Q: What does DFT (r2SCAN) give for an O atom (bonded to 2 Ga and 2 Zn at 1.87 to 2.23 Å) in amorphous oxide of Ga and Zn in the atomic ratio 2:1 (sample 7, generated by quenching, no defect introduced) (remark: such values missed their lab check; a learned potential made the glass)?
A: The electric quadrupole coupling constant C_Q of the O-17 nucleus is -3.75 MHz and the electric-field-gradient (EFG) asymmetry η is 0.52.

Task: estimate the HSE06 on r²SCAN geometries result for an O atom (bonded to 2 Ga and 2 Zn at 1.87 to 2.19 Å) in amorphous Ga-Zn oxide (Ga:Zn = 1:2) (defect-free, quenched sample 3) (remark: such values missed their lab check; a learned potential made the glass).
Answer: electric quadrupole coupling constant C_Q of the O-17 nucleus 2.08 MHz

Q: What does LAK on r²SCAN geometries give for an O atom (bonded to 1 In, 2 Ga and 1 Zn; 2.51 Å from the defect) at an O vacancy holding two H (charge 0; as two H on metals; the missing O was bonded to 1 In, 1 Ga and 1 Zn; nearest metals Zn at 2.1 Å, Ga at 2.2 Å, In at 2.6 Å, Ga at 2.8 Å and Zn at 3.1 Å) in amorphous indium gallium zinc oxide with an atomic ratio of In:Ga:Zn = 1:4:1 (remark: such values missed their lab check; a learned potential made the glass)?
A: The electric quadrupole coupling constant C_Q of the O-17 nucleus is 1.70 MHz.

Q: What does HSE06 on r²SCAN geometries give for an O atom (bonded to 2 Ga and 1 Zn; 3.58 Å from the defect) at an O vacancy (charge +2; the missing O was bonded to 3 Ga; nearest metals Ga at 2.2 Å, Ga at 2.4 Å, Ga at 2.5 Å, Ga at 2.5 Å and Ga at 2.8 Å) in amorphous Ga-Zn oxide (Ga:Zn = 5:1) (remark: such values missed their lab check; a learned potential made the glass; includes a lasting rearrangement of the glass)?
A: The electric quadrupole coupling constant C_Q of the O-17 nucleus is -4.58 MHz.

Task: estimate the HSE06 on r²SCAN geometries result for an O atom (bonded to 3 Ga; 2.79 Å from the defect) at interstitial H (charge -1; as a hydroxyl; nearest metals Ga at 2.4 Å, Ga at 2.5 Å, In at 2.6 Å, Ga at 3.0 Å and Ga at 3.1 Å) in amorphous oxide of In and Ga in the atomic ratio 1:5 (remark: such values missed their lab check; a learned potential made the glass; metals trap two of the electrons, and in HSE06 such forms are almost never as stable as charge +1).
Answer: electric quadrupole coupling constant C_Q of the O-17 nucleus 6.26 MHz

Q: What does HSE06 on r²SCAN geometries give for an O atom (of a hydroxyl; neighbours Zn at 2.05 Å (which has 4 O), In at 2.18 Å (6 O), In at 2.22 Å (5 O); H at 1.020 Å; 1.02 Å from the defect) at interstitial H (charge +1; as a hydroxyl; nearest metals Zn at 2.2 Å, In at 2.5 Å, Zn at 2.5 Å, In at 2.5 Å and In at 2.6 Å) in amorphous indium gallium zinc oxide with an atomic ratio of In:Ga:Zn = 5:1:6 (remark: such values missed their lab check; a learned potential made the glass)?
A: The electric quadrupole coupling constant C_Q of the O-17 nucleus is -3.18 MHz and the electric-field-gradient (EFG) asymmetry η is 0.48.

Task: estimate the DFT (r2SCAN) result for an O atom (bonded to 4 In; 3.63 Å from the defect) at an O vacancy holding two H (charge +2; as one H on metal and a hydroxyl; the missing O was bonded to 4 In; nearest metals In at 1.9 Å, In at 2.4 Å, In at 2.5 Å, In at 2.9 Å and Zn at 3.5 Å) in amorphous oxide of In and Zn in the atomic ratio 2:1 (remark: such values missed their lab check; a learned potential made the glass).
Answer: electric quadrupole coupling constant C_Q of the O-17 nucleus -2.35 MHz and electric-field-gradient (EFG) asymmetry η 0.51

Q: What does HSE06 on r²SCAN geometries give for an O atom (bonded to 1 In and 2 Ga; 3.19 Å from the defect) at an O vacancy (charge 0; the missing O was bonded to 1 In and 2 Ga; nearest metals Ga at 1.5 Å, In at 1.9 Å, Ga at 2.4 Å, Ga at 3.3 Å and Ga at 3.7 Å) in amorphous In-Ga-Zn oxide (In:Ga:Zn = 2:3:1) (remark: such values missed their lab check; a learned potential made the glass)?
A: The electric quadrupole coupling constant C_Q of the O-17 nucleus is 4.20 MHz.

Q: What does DFT (r2SCAN) give for an O atom (bonded to 4 In at 2.13 to 2.32 Å) in amorphous In-Ga-Zn oxide (In:Ga:Zn = 10:1:1) (defect-free, quenched sample 5) (remark: such values missed their lab check; a learned potential made the glass)?
A: The electric quadrupole coupling constant C_Q of the O-17 nucleus is -0.81 MHz and the electric-field-gradient (EFG) asymmetry η is 0.85.

Q: What does HSE06 on r²SCAN geometries give for an O atom (bonded to 1 In and 3 Zn at 1.92 to 2.22 Å) in amorphous oxide of In and Zn in the atomic ratio 1:1 (sample 7, generated by quenching, no defect introduced) (remark: such values missed their lab check; a learned potential made the glass)?
A: The electric quadrupole coupling constant C_Q of the O-17 nucleus is -3.64 MHz.

Q: What does DFT (r2SCAN) give for an O atom (bonded to 1 Ga and 3 Zn; 3.01 Å from the defect) at interstitial H (charge -1; as a hydroxyl; nearest metals Zn at 2.2 Å, Ga at 2.5 Å, Zn at 2.5 Å, Zn at 2.7 Å and Ga at 3.0 Å) in amorphous oxide of Ga and Zn in the atomic ratio 1:1 (remark: such values missed their lab check; a learned potential made the glass; metals trap two of the electrons)?
A: The electric quadrupole coupling constant C_Q of the O-17 nucleus is 3.00 MHz and the electric-field-gradient (EFG) asymmetry η is 0.31.

Task: estimate the LAK on r²SCAN geometries result for an O atom (bonded to 2 In, 1 Ga and 1 Zn; 3.60 Å from the defect) at an O vacancy holding one H (charge -1; as H on metal; the missing O was bonded to 2 In and 2 Ga; nearest metals Ga at 1.6 Å, Ga at 1.7 Å, In at 2.5 Å, In at 2.9 Å and In at 3.5 Å) in amorphous indium gallium zinc oxide with an atomic ratio of In:Ga:Zn = 3:2:1 (remark: such values missed their lab check; a learned potential made the glass; metals trap two of the electrons, and in HSE06 such forms are almost never as stable as charge +1; includes a lasting rearrangement of the glass).
Answer: electric quadrupole coupling constant C_Q of the O-17 nucleus 2.16 MHz